Computed values

HSE06 predicts that the (001) surface of Ag<sub>2</sub>HgSiS<sub>4</sub> (I-42m) (top layer a half layer of Ag, then 2 S, from the bulk band edges) has a CBM depth below vacuum of 4.09 eV.
r2SCAN predicts that an oxygen divacancy (V<sub>O</sub>–V<sub>O</sub>) in Si<sub>2</sub>N<sub>2</sub>O (Cmc2<sub>1</sub>) (remark: v_O–v_O(+4) may not be converged) has a metastable (+4/+3) CTL above the VBM of -0.03 eV.
HSE06 gives a random alloy of AgAlS0.5Se1.5 (I-42d) a theoretical electronic band gap of 2.47 eV.
r2SCAN predicts that the (01-12) surface of KCu<sub>4</sub>As<sub>2</sub> (R-3m) (top layer Cu, then Cu and As) has a work function of 4.73 eV.
r2SCAN predicts that the (110) surface of WBe<sub>22</sub> (Fd-3m) (top layer 2 Be, then 2 Be and 2 Be and, on the other side, top layer 5 Be, then WBe<sub>6</sub>) has a surface energy averaged over both terminations of 2.53 J/m2 and a directionally averaged mean tensile surface stress f of 1.6 N/m.
r2SCAN predicts that the (011) surface of NbFeGe (Amm2) (ending in half a plane of Fe over Ge) has a work function of 4.29 eV.
DD-RSH-CAM predicts that P on S's site in BaS3 (P-421m) (site 2c at 0 0.5 0.21) has a (+1/0) CTL above the VBM of 0.84 eV, a (+1/0) CTL below the CBM of 2.08 eV, a (0/-1) CTL above the VBM of 1.29 eV and a (0/-1) CTL below the CBM of 1.63 eV.
r2SCAN predicts that the (110) surface of MgSO4 (Cmcm) (ending in half a plane of Mg over O, from the bulk band edges) has an ionization potential of 7.55 eV.
r2SCAN gives a small electron polaron in tetragonal scheelite BiVO<sub>4</sub> (I4<sub>1</sub>/a) a polaron self-trapping energy of 0.42 eV, an E<sub>c</sub> − E<sub>t</sub> of 1.08 eV, a strain energy of the distorted lattice of 0.66 eV and a hopping energy barrier E<sub>hop</sub> of 0.21 eV.
r²SCAN+U predicts that the (101) surface of Th2S3-type Ti<sub>2</sub>O<sub>3</sub> (top layer O, then O and TiO) has a directionally averaged tensile surface stress of 2.1 N/m.
RPA+ on r²SCAN's orbitals gives H interstitial migration in monoclinic ZrO<sub>2</sub> (q=+1) (remark: this method missed its lab check) a migration energy barrier E<sub>m</sub> within the (1 0 0) plane of 0.52 eV.
r2SCAN gives the (101) surface of MnN (Pmmn) (top layer 3 Mn, then 2 N) a work function of 4.04 eV.
r²SCAN+rVV10 predicts that LiBiI4 (P2/m) has an exfoliation energy per unit area of 11.8 meV Å⁻², an exfoliation energy of 63 meV/atom and an exfoliation energy relative to a lower-energy bulk stacking of 12.9 meV Å⁻².
r2SCAN predicts that a neutral As monovacancy (V<sub>As</sub>) in AgAl<sub>3</sub>As<sub>2</sub>Se<sub>2</sub> (P-4m2) (As-rich) has a ΔE<sub>f</sub> of 4.49 eV.
r2SCAN predicts that the (10-10) surface of Zr<sub>5</sub>Sb<sub>3</sub>P (P6<sub>3</sub>/mcm) (top layer Sb, then Zr) has a work function of 4.23 eV.
r²SCAN with HSE06 band edges predicts that Eu on Ca's site in Li4Ca2MgSi2N6 (C2/m) has a PL band width W(300 K) for electron capture by the +1 state of 0.52 eV.
HSE06 predicts that the (001) surface of TiO(SO<sub>4</sub>) (C2/c) (top layer O, then 3 O, from the bulk band edges) has an ionization potential of 10.55 eV.
r²SCAN with HSE06 band edges gives Cd on Ba's site in Ba3CdTa2O9 (P-3m1) (site 1a at 0 0 0) a number of unpaired spins in charge state +2 of 0.00, a number of unpaired spins in charge state 0 of 0.00, a number of unpaired spins in charge state -1 of 1 and a number of unpaired spins in charge state -2 of 0.00.
r²SCAN+rVV10 with HSE06 band edges gives a substitutional Cr impurity at the Cd site (Cr<sub>Cd</sub>) in CaCdSn<sub>2</sub>Se<sub>4</sub> (P2/m) (in the growth that favours it most) (remark: further charges may be stable) an E<sub>form</sub> (E<sub>F</sub> at midgap) of 0.25 eV.
r2SCAN predicts that a randomly mixed alloy of TiIr<sub>1.5</sub>Pt<sub>1.5</sub> (Pm-3m) has a mixing energy per atom (ΔE<sub>mix</sub>) of -16.3 meV/atom, a regular-solution coefficient of the mixing energy of -0.087 eV per shared site, a density ρ of 17.87 g/cm3 and a deviation from Vegard's law, (V − V<sub>Vegard</sub>)/V<sub>Vegard</sub> of -0.4 %.
r2SCAN predicts that the (10-1) surface of Eu3NbO6 (P21/c) (ending in O over O and O) has a sphere-integrated magnetic moment of the topmost europium atoms of 6.41 μ_B.
HSE06 gives a substitutional Al impurity at the Ge site adjacent to a substitutional F impurity at the O site (Al<sub>Ge</sub>–F<sub>O</sub>) in quartz-type GeO<sub>2</sub> (remark: Al_Ge–F_O(-2) is lower with its parts further apart) a net spin magnetic moment m<sub>s</sub> at defect charge -2 of 0 μ_B.
r2SCAN predicts that the (100) surface of ScCr6Ge6 (Amm2) (ending in 2 Ge over Ge and, on the other side, ending in Ge over 3 Cr) has a surface energy averaged over both terminations of 1.34 J/m2 and a directionally averaged mean tensile surface stress f of 1.3 N/m.
r2SCAN gives AgZn<sub>2</sub>AlSe<sub>4</sub> (I-42m) a first-neighbor distance r(Al–Se) of 2.40 Å, a first-neighbor distance r(Zn–Se) of 2.47 Å and a first-neighbor distance r(Ag–Se) of 2.63 Å.
r²SCAN+rVV10 predicts that the (100) surface of Ba<sub>6</sub>Sn<sub>2</sub>NF (Fm-3m) (top layer Ba, then 2 Sn and, on the other side, top layer Ba<sub>4</sub>NF, then BaSn<sub>2</sub>) has a surface energy averaged over both terminations of 0.73 J/m2 and a directionally averaged mean tensile surface stress f of 0.6 N/m.
r²SCAN+U predicts that the (10-11) surface of delafossite CoPdO2 (R-3m) (ending in half a plane of Pd over O) has an out-of-plane displacement of outer palladium atoms (positive away from the slab centre) of -0.09 Å.
r²SCAN with HSE06 band edges gives interstitial Ni (Ni<sub>i</sub>) in Ta<sub>2</sub>Ni<sub>3</sub>S<sub>8</sub> (Pbam) (in the growth that favours it most) (remark: further charges may be stable) a defect formation energy at the valence band maximum (q = +1) of -0.09 eV, a defect formation energy at the valence band maximum (q = 0) of 0.78 eV and a defect formation energy at the valence band maximum (q = -1) of 2.01 eV.
r2SCAN predicts that the (100) surface of NbNiP<sub>2</sub> (Pnma) (top layer P, then P and NbNi) has an out-of-plane displacement of outer phosphorus atoms (positive away from the slab centre) of -0.28 Å.
HSE06 predicts that interstitial Ag in Ag2SiSe3 (P21/c) has a (+1/0) CTL above the VBM of 1.66 eV and a (+1/0) CTL below the CBM of 0.02 eV.
r²SCAN with HSE06 band edges predicts that a B monovacancy (V<sub>B</sub>) in PbB<sub>4</sub>O<sub>7</sub> (Pmn2<sub>1</sub>) (site 4b at 0.25 0.82 0.97, in the growth that favours it most) (remark: further charges may be stable) has a defect formation energy at the valence band maximum (q = +3) of 3.27 eV, a defect formation energy at the valence band maximum (q = +2) of 3.64 eV, a defect formation energy at the valence band maximum (q = +1) of 3.62 eV, a defect formation energy at the valence band maximum (q = 0) of 4.62 eV, a defect formation energy at the valence band maximum (q = -1) of 5.59 eV and a defect formation energy at the valence band maximum (q = -2) of 7.27 eV.
r²SCAN+rVV10 with HSE06 band edges predicts that a substitutional F impurity at the O site (F<sub>O</sub>) in Pd(IO<sub>3</sub>)<sub>2</sub> (Pbca) (site 8c at 0.24 0.72 0.29, in equilibrium with the phases into which the crystal would decompose) has a defect formation energy at the valence band maximum (q = +1) of -0.28 eV, a defect formation energy at the valence band maximum (q = 0) of 1.00 eV and a defect formation energy at the valence band maximum (q = -1) of 2.60 eV.
HSE06 gives an interstitial H atom (H<sub>i</sub>) in InSiTe (R-3m) a (+1/-1) CTL above the VBM of 0.41 eV and a (+1/-1) CTL below the CBM of 0.49 eV.